DFT results

compound, symmetry, system, functional, remark, result
wurtzite AlN, P63mc, "Hf on Al's site next to a vacancy of Al, charge 0, spin 1, about Cs symmetry, nucleus: Al with 4 N at 1.87 to 1.89 Å, 1.89 Å from the atom with the most spin, mean of 2 alike", PBEsol on HSE06 geometries, -, aluminum-27 nuclear quadrupole coupling eQV_zz/h 3.51 MHz; N↑ − N↓ in the atom's Voronoi cell 0.004 electrons
α-Al₂O₃, R3̄c, "Moᵢ, charge +1, spin 1/2, about Ci symmetry, nucleus: Al with 6 O at 1.84 to 1.97 Å, 3.69 Å from the atom with the most spin, mean of 2 alike", PBEsol on HSE06 geometries, -, aluminum-27 nuclear quadrupole coupling eQV_zz/h -2.78 MHz; N↑ − N↓ in the atom's Voronoi cell 0.003 electrons
monoclinic HfO2, P21/c, "Al on Hf's site next to Nb on Hf's site, charge +1, spin 1/2, about C1 symmetry, nucleus: Al with 6 O at 1.84 to 2.09 Å, part of the defect, 2.07 Å from the atom with the most spin", DD-PBE0 on HSE06 geometries, "a lower, rearranged state exists; the sign means little, as η is near 1", aluminum-27 nuclear quadrupole coupling eQV_zz/h -6.09 MHz
ordered Hf₀.₅Zr₀.₅O₂, Pc, "nearest-neighbor Al_Hf–W_Hf pair, polar orthorhombic phase, Hf and Zr in alternate (001) planes, charge -2, spin 3/2, about C1 symmetry, nucleus: Al with 6 O at 1.87 to 2.12 Å, part of the defect, 3.71 Å from the atom with the most spin", DD-PBE0 on HSE06 geometries, -, aluminum-27 nuclear quadrupole coupling eQV_zz/h -7.19 MHz; N↑ − N↓ in the atom's Voronoi cell 0.003 electrons